We ran mBEEF on MnRuBr6 (C2/m) and found that its DOS within ~0.2 eV of E_F is 0.340 states/eV per atom, its DOS spin polarization near E_F is -1.14 % and its largest local spin magnetic moment μ_spin is 4.452 μ_B. We ran EAM (force field) on WPt4 (I4/m) and found that its lowest zone-centre optic mode frequency (negative when imaginary) is 86.09 cm^-1. When CuTiO3 (Pnma) is calculated with DFT-r2SCAN, the calculated density is 5.312 g/cm3, the mean nearest-neighbor separation is 1.924 Å, the lattice parameter a is 5.256 Å, the unit cell dimension b is 7.282 Å, the c lattice constant is 5.207 Å and the mean distance between the copper site and the 4 closest atoms is 2.067 Å. When WVS4 (Cm) (on the lattice of WMoS4) is calculated with rev-vdW-DF2, the DOS within ~0.2 eV of E_F is 0.514 states/eV per atom. We ran HSE06+D3(BJ) on Ti2ZrSeTe5 (P3m1) (remark: doubtful: it includes the strain energy of another functional's geometry) and found that its formation energy from the elements is -0.94 eV atom⁻¹. We ran DFT-r2SCAN on ScTiPd6 (P4/mmm) (+1% biaxial strain in the (001) plane) and found that its strain energy per atom is 1.476 meV atom⁻¹ and its half-trace of the in-plane stress tensor (compression negative) is 1.793 GPa. When TaWZr2S8 (P3m1) is calculated with rVV10, the DOS within ~0.4 eV of E_F is 0.354 states/eV per atom. We ran HSE12s on ZnCd3Ta2Pd18 (I4mm) and found that its DOS within ~0.4 eV of E_F is 0.399 states/eV per atom. When Hf3ZrS5Te3 (P3m1) is calculated with rev-vdW-DF2, the cell volume per atom is 24.9 Å^3/atom. When Pd5AuBi4 (Immm) (at 2 GPa) is calculated with DFT-PBEsol, the DOS within ~0.2 eV of E_F is 0.443 states/eV per atom. We ran DFT-PBEsol on SnPbGe4Si10 (Amm2) (+1.5% biaxial strain in the (010) plane) and found that its strain energy per atom is 5.137 meV atom⁻¹ and its half-trace of the in-plane stress tensor (compression negative) is 2.465 GPa. When KMgBi (P4/nmm) is calculated with DFT-r2SCAN, the cell volume per atom is 33.6 Å^3/atom. When Ga5H9 (I4mm) (at 2 GPa) is calculated with r2SCAN+D4, the onset of the high-absorption region (α ≥ 10/μm) is 2.875 eV, the R(589 nm) is 19.95 %, the real part of the complex refractive index at 589 nm is 2.614, the k (589 nm) is 0.000, the real part of the complex refractive index at 193 nm is 1.497 and the k (193 nm) is 1.636. We ran DFT-PBEsol on AgAuAl2S4 (P2221) and found that its formation energy from the elements is -0.68 eV atom⁻¹. We ran DFT-r2SCAN on LiCd2GaTe4 (I-42m) and found that its c33 is 46.76 GPa, its c44 is 21.04 GPa, its Poisson's ratio (Voigt–Reuss–Hill average) is 0.316, its polycrystalline P-wave velocity is 3.230 km s⁻¹, its transverse elastic wave velocity in the polycrystal is 1.674 km s⁻¹ and its Debye temperature from elastic constants is 174.8 K. We ran WC on Cs5AuCl4 (C2/m) and found that its computed E_g is 3.59 eV.